Calculated properties

Q: What does r2SCAN+rVV10 give for the 119Sn Mössbauer effect in SnPd2BaSe4 in I-42m?
A: The Sn Mössbauer isomer shift with respect to CaSnO3 or SnO2 is 2.09 mm/s, the Mössbauer quadrupole splitting of tin is 0.19 mm/s, the EFG tensor eigenvalue V_zz for Sn is -2.29 ×10²¹ V/m² and the Sn-site field-gradient asymmetry parameter is 0.00.

Q: What does r2SCAN give for the 119Sn Mössbauer effect in low-temperature argyrodite SnAg8Se6?
A: The Sn Mössbauer isomer shift with respect to CaSnO3 or SnO2 is 1.62 mm/s, the Mössbauer quadrupole splitting of tin is -0.25 mm/s, the EFG tensor eigenvalue V_zz for Sn is 2.96 ×10²¹ V/m² and the Sn-site field-gradient asymmetry parameter is 0.03.

Task: estimate the r2SCAN+rVV10 result for the 119Sn Mössbauer effect in SnZrSe3 in Pnma.
Answer: Sn Mössbauer isomer shift with respect to CaSnO3 or SnO2 3.35 mm/s, Mössbauer quadrupole splitting of tin 0.88 mm/s, EFG tensor eigenvalue V_zz for Sn -10.1 ×10²¹ V/m² and Sn-site field-gradient asymmetry parameter 0.58

Task: estimate the r2SCAN result for the 119Sn Mössbauer effect in SnGa2Au2Ba in P-3m1.
Answer: Sn Mössbauer isomer shift with respect to CaSnO3 or SnO2 2.28 mm/s, Mössbauer quadrupole splitting of tin 0.22 mm/s, EFG tensor eigenvalue V_zz for Sn -2.70 ×10²¹ V/m² and Sn-site field-gradient asymmetry parameter 0.00